Formula  Space group  Theory  Volume [Å³/atom]
Cs₂TlCuF₆  Fm-3m  DFT-r2SCAN  18